Sr3SiO (Pnma), As substituting for Si, 1 in 8 by CAM-B3LYP (remark: doubtful) => total spin magnetic moment of the cell 1 μ_B
akimotoite (MgSiO3) (R-3), Zr substituting for Mg, 1 in 8 by rev-vdW-DF2 => total spin magnetic moment of the cell 1.999 μ_B, largest on-site spin moment 1.293 μ_B
Si8C7Ge (F-43m), neutral C interstitial, 64-atom cell by PBEsol (remark: doubtful: the moment doesn't fit the electron count, so bands are partly filled on this k-mesh) => total spin magnetic moment of the cell 1.756 μ_B, largest on-site spin moment 0.247 μ_B
scheelite-type calcium molybdenum oxide (I41/a), Al-for-Mo substitution (Al_Mo), with 25% aluminum by AM05 => total spin magnetic moment of the cell 3 μ_B, largest on-site spin moment 0.544 μ_B
rhombohedral GeBi2Te4 (R-3m), Re-for-Bi substitution (Re_Bi), site fraction 1/8 by r2SCAN => total spin magnetic moment of the cell 2 μ_B, largest on-site spin moment 1.346 μ_B
trigonal potassium sodium rhodium hydride (K2NaRhH6) (P-3m1), Ca-for-K substitution (Ca_K), site fraction 1/12 by r2SCAN (remark: doubtful) => total spin magnetic moment of the cell 0.333 μ_B, largest on-site spin moment 0.028 μ_B
orthorhombic perovskite potassium niobium oxide, C-for-O substitution (C_O) (6-fold site), site fraction 1/18 by PBEsol => total spin magnetic moment of the cell 2 μ_B
rhombohedral CuBa2O2F (R-3m), Mg-for-Cu substitution (Mg_Cu), site fraction 1/7 by PBEsol+U => total spin magnetic moment of the cell 1 μ_B, largest on-site spin moment 0.328 μ_B